DFT results

Calculations on F6KNaZn2 (Fm-3m) with PBE (remark: doubtful: the cell and its end members may not have kept one structure) yield an energy of mixing from KZnF3 and NaZnF3 in the Pm-3m structure of 2.152 meV/atom.